We ran PW91 on ZrGeO₄ (zirconium germanate) [Cmmm] (at 6 GPa) and found that its calculated smallest valence-to-conduction band gap at the same k-point is 1.446 eV.

When intermetallic TiTaCo₆ [P4/mmm] is calculated with PET-OMat-S (machine-learned potential), the shear modulus (VRH average) is 105.9 GPa, the Young's modulus (Voigt–Reuss–Hill average) is 271.9 GPa, the stiffness matrix element C11 is 287.2 GPa, the stiffness matrix element C12 is 171.6 GPa, the stiffness matrix element C13 is 170.0 GPa and the stiffness matrix element C33 is 286.4 GPa.